Within r2SCAN+rVV10, Tl3PaTe4 (Cmmm) is found to have a hole mass parallel to the c-axis of 0.28 m_0, a hole eff. mass (a direction) of 0.50 m_0 and an effective mass of holes in the b direction of 3.5 m_0.